Simulation summary

formula & case & functional & remark & result \\
\hline
the gas-phase ion-pair formation e⁻ + NbO2Cl → NbOCl⁺ + O⁻ + e⁻ & - & PBE0-D3(BJ)//ωB97X-D3(BJ) & not checked against measurements & thermochemical onset at 0 K 13.08 eV \\
Si0.5Ge0.5(100)-(2×1), with one H on each dimer atom, then modified (H replaced by F: 3.3 per nm²) & recoil ejection of SiF from the surface, whole SiF group kicked along the outward surface normal, 3 Si–Ge bonds to the surface, group's Si atom 1.52 Å below the topmost atom, 1.22 nm² cell, 0 K & PBEsol on r²SCAN geometries & not checked against measurements & energy to remove a neutral SiF fragment to infinity without any relaxation 5.80 eV \\